r2SCAN+U predicts that Cu2OF2 (Fddd) has a Cu 3d electron count per atom (filled states) of 9.2, a band center ε_3d − E<sub>VBM</sub> of occupied Cu states of -3.26 eV, an O 2p electron count per atom (filled states) of 5.2, a band center ε_2p − E<sub>VBM</sub> of occupied O states of -3.02 eV, a F 2p electron count per atom (filled states) of 5.7 and a band center ε_2p − E<sub>VBM</sub> of occupied F states of -3.52 eV. r2SCAN meta-GGA predicts that Mg<sub>3</sub>Rh<sub>2</sub>Pd intermetallic (P4/mmm, No. 123) has a Rh 4d electron count per atom (filled states) of 8.9, an occupied Rh 4d band center relative to the Fermi level of -1.73 eV, a Pd 4d electron count per atom (filled states) of 9.7 and an occupied Pd 4d band center relative to the Fermi level of -2.98 eV.